DFT results

Task: estimate the r²SCAN+rVV10 result for Ca2BeP2 (space group Pbcm).
Answer: volume 20.6 Å3/atom

Task: estimate the r²SCANh result for NaLiS (space group P2_13).
Answer: calculated minimum direct band gap 4.07 eV, density 1.68 g/cm3 and ΔE vs. competing phases 66 meV/atom

Experimentally, FeAl2O4 (hercynite spinel, Fd-3m) has a shear modulus of 84 GPa.
Task: estimate the r²SCAN+U result for FeAl2O4 (space group I41/amd).
Answer: shear modulus 86 GPa and Young's modulus 226 GPa

Task: estimate the r2SCAN result for YMg2Ga (space group Cmcm).
Answer: volume 22.8 Å3/atom

Q: What does r²SCAN+rVV10 give for SnTe (space group R3m)?
A: The net magnetization is 0.00 μ_B/atom.

Task: estimate the r²SCAN+rVV10 result for BaRuSi (space group P4/nmm).
Answer: net magnetization 0.00 μ_B/atom

Q: What does r²SCAN+rVV10 give for Li4CaEuSi2 (space group R-3m)?
A: The largest atomic magnetic moment is 6.81 Bohr magnetons, the saturation magnetic polarisation Js is 0.57 T, the absolute value of the spin polarization at EF is 90 % and the energy advantage of parallel spin alignment over the best alternative arrangement is 5 meV per magnetic atom.

Task: estimate the r2SCAN result for Pd3Zn4 (space group Immm).
Answer: ΔEf -0.52 eV/atom

Task: estimate the r2SCAN result for Cu3Fe3O8 (space group R-3m).
Answer: net magnetization 0.07 μ_B/atom

Q: What does r2SCAN give for LiMg2NCl2 (space group P-3m1)?
A: The density is 2.68 g/cm3, the ΔE vs. competing phases is 30 meV/atom and the cohesive energy Ec is 3.65 eV/atom.

Q: What does r2SCAN give for DyRhIn5 (space group P4/mmm)?
A: The volume is 22.7 Å3/atom.

Q: What does rev-vdW-DF2 give for NaGeCl3 (space group P63)?
A: The density is 2.52 g/cm3 and the ΔE vs. competing phases is 21 meV/atom.